Relaxed structures from a DFT study of the Sb vacancy at the Al core of the 30° Shockley partial in AlSb (F-43m)

They can include metastable forms and reference structures, such as a clean host or a free molecule. Learned potentials proposed many of the starting structures, and made any amorphous part.

The defect in the dipole's cell (Al288Sb287, charge +1), relaxed in r2SCAN:
575
Lattice="23.3494 -21.4254 1.0394 22.1577 21.4254 -0.9375 0 0 17.4789" pbc="T T T"
Sb 13.606 10.247 -0.403
Al 16.147 11.126 -0.265
Al 31.291 11.143 -0.321
Sb 18.728 6.687 -0.212
Sb 26.31 6.672 -0.173
Al 21.258 7.566 -0.175
Al 28.825 7.557 -0.227
Sb 21.226 10.242 -0.193
Sb 28.788 10.229 -0.237
Al 23.752 11.126 -0.186
Sb 16.175 13.817 -0.242
Al 18.719 14.697 -0.163
Al 26.27 14.692 -0.18
Sb 23.876 3.11 -0.086
Al 18.8 4.014 -0.138
Al 26.39 4 -0.107
Sb 23.75 13.802 -0.15
Sb 18.784 17.378 -0.058
Sb 26.292 17.367 -0.098
Al 24.012 0.439 0.049
Al 16.572 0.46 0.049
Al 21.327 18.291 -0.041
Sb 14.116 -0.484 0.138
Al 14.139 -3.165 0.301
Al 29.279 -3.106 0.263
Sb 34.354 -3.957 0.399
Al 11.681 -6.861 0.504
Al 34.416 -6.681 0.516
Sb 11.708 -4.232 0.509
Sb 9.132 -7.627 0.645
Al 36.952 -3.618 0.794
Al 6.637 -3.146 0.772
Sb 6.686 -0.454 0.932
Al 4.237 0.489 1.047
Sb 44.85 -0.452 1.183
Al 42.348 0.471 1.307
Sb 4.601 3.145 1.323
Al 7.172 4.012 1.396
Sb 7.231 6.692 1.497
Al 37.556 4.128 1.702
Sb 37.626 6.777 1.656
Al 9.784 7.545 1.703
Sb 12.437 3.076 1.826
Sb 35.102 3.198 1.836
Al 32.589 7.622 1.822
Sb 32.567 10.283 1.839
Al 12.338 11.161 1.759
Sb 14.908 6.683 1.867
Sb 30.098 6.68 1.948
Sb 17.426 10.25 1.93
Sb 10.43 -0.665 1.998
Al 14.966 4.005 1.953
Al 30.17 4.004 2.019
Sb 22.526 6.676 2.018
Al 17.444 7.569 1.958
Al 25.047 7.56 2.011
Sb 25.01 10.233 1.996
Al 19.96 11.133 1.988
Al 27.529 11.117 1.955
Sb 19.972 13.812 2.024
Sb 27.517 13.789 1.987
Al 22.502 14.703 2.043
Sb 20.078 3.119 2.069
Sb 27.664 3.11 2.079
Al 22.601 4.003 2.085
Sb 22.55 17.38 2.137
Al 25.076 18.285 2.113
Sb 25.322 -0.452 2.226
Sb 33.051 -0.407 2.163
Al 27.837 0.439 2.196
Al 20.243 0.451 2.246
Sb 17.734 -0.444 2.294
Al 12.817 0.45 2.255
Sb 20.389 -18.279 2.421
Al 22.915 -17.378 2.368
Sb 22.986 -14.704 2.448
Sb 22.933 -4.006 2.377
Al 17.877 -3.117 2.405
Al 25.455 -3.121 2.383
Al 17.98 -13.784 2.511
Al 25.516 -13.815 2.455
Sb 17.978 -11.117 2.536
Sb 25.544 -11.137 2.485
Al 28.077 -10.252 2.532
Al 20.495 -10.235 2.486
Sb 20.472 -7.564 2.467
Sb 28.076 -7.571 2.502
Al 22.992 -6.679 2.45
Sb 15.376 -4.024 2.501
Sb 30.583 -3.993 2.484
Al 15.418 -6.699 2.553
Al 30.609 -6.676 2.586
Al 10.395 -3.279 2.621
Al 33.103 -3.046 2.578
Sb 33.158 -11.182 2.691
Al 12.932 -10.279 2.682
Sb 12.919 -7.617 2.714
Sb 35.698 -7.56 2.742
Al 7.87 -6.752 2.843
Al 35.456 0.722 2.821
Sb 7.88 -4.088 2.905
Al 38.235 -6.674 2.953
Al 8.152 0.46 3.001
Sb 38.286 -3.941 3.067
Al 40.862 -3.051 3.128
Sb 3.058 -0.458 3.237
Sb 40.803 -0.371 3.322
Al 0.566 0.463 3.304
Al 38.14 0.504 3.405
Sb 8.496 3.085 3.564
Sb 38.772 3.133 3.816
Al 11.075 3.911 3.944
Sb 11.07 6.616 3.917
Al 36.366 7.623 3.873
Al 33.888 4.159 4.02
Sb 33.838 6.804 4.004
Al 13.606 7.552 4.028
Sb 13.606 10.25 3.969
Al 31.307 11.144 4.042
Al 28.834 7.569 4.135
Sb 28.796 10.242 4.129
Al 16.14 11.154 4.091
Sb 16.156 13.851 4.114
Sb 16.256 3.116 4.178
Sb 31.443 3.105 4.187
Al 18.791 4.004 4.235
Sb 18.723 6.68 4.157
Sb 26.32 6.675 4.192
Al 21.253 7.564 4.194
Sb 21.227 10.242 4.173
Al 23.754 11.13 4.182
Sb 23.761 13.808 4.215
Al 18.697 14.733 4.193
Al 26.284 14.7 4.187
Al 31.622 0.413 4.306
Sb 23.88 3.113 4.277
Al 26.392 4.001 4.253
Sb 18.733 17.417 4.276
Sb 26.334 17.38 4.266
Al 21.28 18.303 4.317
Sb 21.544 -0.448 4.418
Sb 29.096 -0.449 4.399
Al 24.05 0.443 4.399
Al 16.409 0.452 4.446
Sb 24.156 -18.286 4.543
Al 19.118 -17.377 4.618
Al 26.694 -17.381 4.554
Sb 26.773 -14.705 4.643
Al 21.724 -13.811 4.64
Sb 24.26 -7.571 4.644
Sb 19.151 -4.011 4.586
Sb 26.738 -4.013 4.59
Al 21.662 -3.118 4.553
Al 29.262 -3.112 4.632
Sb 13.879 -0.465 4.564
Sb 19.203 -14.701 4.683
Al 29.314 -13.823 4.71
Sb 21.747 -11.134 4.669
Sb 29.352 -11.14 4.73
Al 16.718 -10.244 4.735
Al 24.272 -10.247 4.666
Sb 16.696 -7.576 4.722
Al 19.209 -6.682 4.655
Al 26.788 -6.687 4.672
Al 14.097 -3.135 4.675
Sb 14.212 -11.148 4.834
Sb 31.908 -7.559 4.794
Sb 34.469 -3.919 4.801
Al 31.892 -10.255 4.85
Al 11.623 -6.689 4.88
Al 34.438 -6.622 4.901
Sb 11.588 -3.992 4.893
Sb 9.127 -7.614 5.013
Al 6.703 -3.153 5.135
Sb 6.96 -0.47 5.24
Al 37.012 -3.054 5.295
Al 4.429 0.458 5.373
Al 35.113 0.75 5.42
Sb 44.708 -0.437 5.518
Al 42.175 0.467 5.548
Sb 4.631 3.129 5.679
Al 7.189 4.004 5.744
Sb 37.426 -0.464 5.821
Sb 7.242 6.686 5.853
Al 37.589 4.13 6.002
Sb 37.621 6.781 6.051
Al 9.789 7.546 6.064
Al 12.336 11.168 6.129
Sb 12.398 3.05 6.219
Sb 35.103 3.287 6.199
Sb 14.897 6.666 6.24
Al 32.583 7.63 6.212
Sb 32.565 10.289 6.218
Al 14.945 3.981 6.331
Al 30.156 4.009 6.35
Sb 30.092 6.684 6.313
Al 17.435 7.567 6.321
Sb 17.419 10.251 6.284
Al 19.954 11.138 6.347
Al 27.529 11.112 6.324
Sb 20.085 3.118 6.434
Sb 27.652 3.111 6.443
Sb 22.529 6.675 6.383
Al 25.05 7.558 6.375
Sb 25.01 10.231 6.362
Sb 19.966 13.821 6.37
Sb 27.512 13.783 6.36
Al 22.498 14.709 6.4
Sb 32.935 -0.389 6.526
Al 22.606 4.002 6.451
Sb 22.548 17.388 6.476
Al 25.075 18.294 6.459
Sb 17.763 -0.451 6.595
Sb 25.299 -0.453 6.606
Al 20.264 0.45 6.577
Al 27.807 0.44 6.568
Al 22.887 -17.386 6.731
Sb 20.359 -18.294 6.774
Sb 22.975 -14.71 6.815
Al 25.504 -13.812 6.825
Sb 20.469 -7.563 6.844
Al 22.989 -6.68 6.824
Sb 15.378 -4.031 6.841
Sb 22.928 -4.007 6.753
Sb 30.582 -3.989 6.85
Al 17.879 -3.121 6.759
Al 25.449 -3.122 6.754
Al 12.666 0.432 6.807
Al 17.974 -13.781 6.885
Sb 17.977 -11.114 6.915
Sb 25.541 -11.135 6.854
Al 28.074 -10.25 6.904
Al 20.494 -10.234 6.861
Sb 28.076 -7.57 6.871
Al 15.424 -6.704 6.908
Al 33.107 -3.038 6.905
Al 12.932 -10.283 7.018
Sb 12.921 -7.622 7.009
Al 30.608 -6.671 6.952
Sb 33.161 -11.182 7.057
Sb 35.706 -7.56 7.114
Al 7.865 -6.763 7.221
Al 10.37 -3.276 7.195
Sb 7.859 -4.103 7.31
Al 38.248 -6.694 7.352
Sb 38.3 -4.014 7.454
Al 40.854 -3.115 7.536
Sb 3.074 -0.443 7.51
Al 0.563 0.467 7.579
Al 7.997 0.488 7.551
Sb 10.366 -0.658 7.808
Sb 41.056 -0.444 7.814
Al 38.567 0.485 8.03
Sb 8.458 3.115 7.953
Sb 38.778 3.161 8.164
Al 11.051 3.926 8.325
Sb 11.061 6.625 8.289
Al 36.353 7.643 8.251
Sb 13.608 10.245 8.335
Al 33.847 4.1 8.395
Sb 33.842 6.763 8.381
Al 13.601 7.55 8.397
Al 31.292 11.143 8.414
Sb 16.277 3.116 8.544
Sb 18.729 6.687 8.518
Al 28.826 7.557 8.506
Sb 21.225 10.245 8.535
Sb 28.788 10.229 8.5
Al 16.15 11.126 8.466
Al 23.752 11.128 8.548
Sb 16.182 13.808 8.485
Sb 23.875 3.11 8.649
Sb 31.383 3.146 8.556
Al 18.802 4.014 8.598
Al 26.389 3.999 8.625
Sb 26.311 6.671 8.563
Al 21.259 7.568 8.559
Sb 23.748 13.805 8.578
Al 18.719 14.701 8.567
Al 26.268 14.693 8.553
Sb 26.288 17.369 8.63
Al 31.58 0.484 8.651
Sb 18.787 17.379 8.651
Al 21.325 18.289 8.689
Sb 21.501 -0.445 8.797
Sb 29.085 -0.448 8.762
Al 24.015 0.439 8.775
Al 16.575 0.459 8.79
Sb 24.157 -18.287 8.893
Al 26.698 -17.387 8.905
Al 21.647 -3.116 8.923
Sb 14.117 -0.484 8.879
Al 19.134 -17.38 8.984
Sb 26.775 -14.711 9
Al 21.727 -13.812 9.01
Sb 21.75 -11.136 9.039
Al 24.274 -10.247 9.037
Sb 24.261 -7.572 9.014
Al 19.195 -6.678 9.027
Al 26.788 -6.687 9.04
Sb 19.133 -4.005 8.958
Sb 26.736 -4.012 8.958
Al 14.139 -3.165 9.041
Al 29.261 -3.113 8.995
Sb 19.208 -14.704 9.054
Al 29.318 -13.836 9.072
Sb 29.353 -11.15 9.096
Al 16.705 -10.24 9.108
Sb 16.679 -7.569 9.097
Sb 14.186 -11.116 9.211
Al 31.891 -10.26 9.216
Sb 31.904 -7.563 9.16
Al 11.681 -6.862 9.243
Sb 11.708 -4.232 9.249
Sb 34.459 -3.913 9.155
Al 34.434 -6.618 9.26
Sb 9.132 -7.627 9.383
Al 6.635 -3.147 9.505
Al 37.014 -3.061 9.633
Sb 6.68 -0.454 9.657
Al 4.229 0.49 9.761
Sb 44.894 -0.458 9.9
Al 42.403 0.461 9.958
Sb 37.181 -0.407 10.147
Sb 4.598 3.144 10.055
Al 7.169 4.011 10.131
Sb 7.231 6.691 10.233
Al 37.572 4.093 10.376
Sb 37.616 6.753 10.411
Al 9.783 7.543 10.44
Al 12.338 11.161 10.495
Sb 12.436 3.074 10.565
Sb 35.067 3.275 10.577
Sb 14.909 6.679 10.604
Al 32.575 7.642 10.567
Sb 32.561 10.298 10.584
Sb 10.424 -0.664 10.733
Al 14.966 4.002 10.691
Sb 30.089 6.689 10.691
Al 17.448 7.559 10.692
Al 25.048 7.559 10.749
Sb 17.432 10.235 10.658
Sb 25.009 10.234 10.732
Al 19.963 11.125 10.722
Al 27.528 11.117 10.693
Sb 19.98 13.803 10.75
Sb 27.514 13.79 10.723
Sb 20.079 3.12 10.808
Sb 27.649 3.113 10.821
Al 22.603 4.003 10.824
Al 30.151 4.014 10.761
Sb 22.526 6.677 10.754
Al 22.507 14.697 10.778
Al 25.083 18.284 10.848
Sb 32.734 -0.445 10.881
Al 27.803 0.442 10.935
Sb 22.559 17.374 10.864
Sb 25.298 -0.454 10.967
Sb 17.74 -0.443 11.034
Al 12.813 0.448 10.994
Al 20.251 0.452 10.986
Sb 20.395 -18.288 11.139
Al 22.915 -17.381 11.097
Sb 22.925 -4.01 11.117
Al 17.879 -3.116 11.146
Al 25.445 -3.124 11.122
Sb 22.987 -14.708 11.182
Al 25.515 -13.819 11.192
Sb 25.541 -11.142 11.223
Al 20.49 -10.24 11.226
Sb 20.467 -7.568 11.208
Sb 28.066 -7.581 11.24
Al 22.987 -6.682 11.19
Sb 15.377 -4.022 11.241
Sb 30.556 -4.011 11.22
Al 17.969 -13.794 11.251
Sb 17.974 -11.125 11.278
Al 28.073 -10.259 11.269
Al 15.419 -6.697 11.294
Al 30.596 -6.689 11.317
Al 33.074 -3.07 11.256
Sb 33.159 -11.184 11.427
Al 12.93 -10.274 11.428
Al 10.391 -3.278 11.358
Al 35.043 0.734 11.369
Sb 12.918 -7.613 11.457
Sb 35.711 -7.565 11.47
Al 7.868 -6.753 11.581
Sb 7.876 -4.088 11.642
Al 38.26 -6.716 11.695
Al 8.142 0.459 11.734
Sb 38.334 -4.033 11.773
Al 40.892 -3.142 11.885
Sb 3.09 -0.46 11.967
Al 0.608 0.468 12.018
Sb 41.144 -0.472 12.125
Al 38.653 0.409 12.26
Sb 8.491 3.083 12.301
Sb 38.799 3.107 12.511
Al 36.362 7.619 12.614
Al 11.071 3.907 12.682
Sb 11.068 6.611 12.654
Sb 13.607 10.238 12.703
Al 33.862 4.194 12.768
Sb 33.824 6.831 12.753
Al 13.604 7.542 12.765
Al 16.152 11.106 12.832
Al 31.302 11.148 12.79
Sb 16.186 13.788 12.836
Sb 16.256 3.115 12.918
Sb 31.424 3.116 12.932
Sb 18.723 6.678 12.897
Sb 26.317 6.676 12.935
Al 21.254 7.562 12.934
Al 28.83 7.571 12.882
Sb 21.228 10.239 12.913
Sb 28.792 10.244 12.872
Al 23.754 11.127 12.922
Al 18.722 14.682 12.94
Al 26.284 14.699 12.927
Sb 23.878 3.113 13.022
Al 18.793 4.003 12.975
Al 26.389 4.001 13.002
Sb 23.761 13.806 12.956
Sb 18.784 17.361 13.022
Sb 26.333 17.38 13.007
Al 31.509 0.423 13.085
Al 21.32 18.278 13.064
Sb 29.017 -0.457 13.164
Sb 21.547 -0.446 13.165
Al 24.054 0.444 13.153
Al 16.41 0.452 13.185
Sb 24.162 -18.283 13.275
Al 19.144 -17.39 13.342
Al 26.7 -17.381 13.29
Sb 19.151 -4.011 13.327
Sb 26.723 -4.021 13.329
Al 21.662 -3.118 13.295
Sb 13.878 -0.464 13.303
Sb 19.21 -14.712 13.418
Sb 26.776 -14.706 13.38
Al 21.729 -13.816 13.376
Al 29.316 -13.824 13.448
Sb 21.746 -11.139 13.408
Al 24.27 -10.251 13.404
Sb 24.253 -7.576 13.384
Al 19.208 -6.683 13.395
Al 26.78 -6.694 13.409
Al 14.095 -3.134 13.414
Al 29.243 -3.119 13.366
Sb 29.352 -11.141 13.468
Al 16.717 -10.246 13.475
Sb 16.696 -7.577 13.462
Sb 31.907 -7.563 13.525
Sb 34.469 -3.922 13.498
Sb 14.212 -11.151 13.577
Al 31.893 -10.259 13.585
Al 11.619 -6.684 13.621
Al 34.441 -6.632 13.616
Sb 11.584 -3.988 13.632
Sb 9.123 -7.61 13.755
Al 6.702 -3.154 13.875
Al 37.046 -3.142 13.941
Sb 6.963 -0.47 13.982
Al 35.075 0.753 13.982
Al 4.433 0.458 14.119
Sb 44.859 -0.467 14.281
Al 42.384 0.463 14.317
Sb 4.63 3.13 14.421
Sb 37.361 -0.506 14.465
Al 7.188 4.002 14.484
Sb 7.241 6.684 14.592
Al 37.596 4.093 14.708
Sb 37.63 6.752 14.779
Al 9.789 7.54 14.803
Sb 35.111 3.252 14.902
Al 12.336 11.152 14.862
Sb 12.395 3.049 14.958
Sb 14.895 6.663 14.98
Al 32.58 7.63 14.97
Sb 17.423 10.239 15.038
Sb 32.563 10.289 14.965
Al 14.943 3.979 15.07
Al 30.158 4.007 15.107
Sb 22.527 6.676 15.126
Sb 30.09 6.683 15.062
Al 17.436 7.556 15.068
Al 25.048 7.558 15.118
Sb 25.008 10.231 15.104
Al 19.959 11.123 15.096
Al 27.527 11.113 15.067
Sb 19.977 13.803 15.129
Sb 27.511 13.784 15.102
Al 22.507 14.699 15.149
Sb 32.954 -0.381 15.228
Sb 20.084 3.119 15.177
Sb 27.654 3.111 15.194
Al 22.605 4.003 15.195
Sb 22.561 17.377 15.236
Al 25.087 18.291 15.209
Sb 17.762 -0.45 15.335
Al 20.263 0.451 15.321
Sb 25.303 -0.452 15.369
Al 27.812 0.441 15.359
Sb 20.388 -18.29 15.512
Al 22.914 -17.381 15.473
Sb 22.929 -4.008 15.495
Al 17.878 -3.121 15.499
Al 25.449 -3.123 15.5
Al 12.663 0.431 15.546
Sb 22.984 -14.706 15.553
Al 17.979 -13.792 15.617
Al 25.512 -13.811 15.564
Sb 25.542 -11.135 15.593
Al 28.076 -10.252 15.641
Al 20.494 -10.239 15.599
Sb 20.468 -7.567 15.584
Sb 28.073 -7.571 15.608
Al 15.422 -6.703 15.647
Al 22.989 -6.681 15.565
Sb 15.377 -4.03 15.581
Sb 30.571 -3.993 15.58
Al 33.086 -3.034 15.574
Sb 17.977 -11.124 15.652
Sb 12.919 -7.62 15.747
Al 30.606 -6.677 15.679
Sb 33.158 -11.188 15.794
Al 12.929 -10.28 15.756
Sb 35.703 -7.572 15.839
Al 10.368 -3.274 15.936
Al 7.863 -6.761 15.964
Al 38.268 -6.78 16.057
Sb 7.857 -4.101 16.052
Sb 38.353 -4.081 16.099
Al 40.911 -3.174 16.266
Sb 3.102 -0.448 16.276
Al 7.995 0.488 16.297
Al 38.864 0.613 16.301
Al 0.601 0.466 16.372
Sb 41.196 -0.504 16.535
Sb 10.365 -0.657 16.552
Sb 8.457 3.116 16.694
Sb 38.777 3.179 16.922
Sb 11.06 6.625 17.029
Al 36.356 7.635 16.974
Al 11.051 3.925 17.065
Al 33.881 4.05 17.135
Sb 33.858 6.724 17.117
Al 13.601 7.55 17.137
Sb 16.275 3.116 17.285
Sb 31.41 3.124 17.298
Al 31.71 0.465 17.447
Sb 21.498 -0.446 17.542
Sb 29.174 -0.438 17.526
Sb 24.164 -18.285 17.645
Al 19.162 -17.385 17.727
Al 26.705 -17.387 17.651
Sb 26.776 -14.711 17.743
Al 21.733 -13.813 17.749
Sb 19.133 -4.006 17.698
Sb 26.751 -4.006 17.699
Al 21.648 -3.117 17.665
Sb 19.212 -14.707 17.79
Al 29.318 -13.839 17.813
Sb 29.348 -11.154 17.836
Sb 21.753 -11.136 17.779
Al 16.706 -10.243 17.843
Al 24.277 -10.245 17.776
Sb 16.679 -7.571 17.834
Sb 24.267 -7.569 17.753
Al 19.195 -6.68 17.766
Al 26.795 -6.682 17.78
Sb 14.187 -11.123 17.941
Sb 31.882 -7.58 17.897
Al 31.887 -10.276 17.956
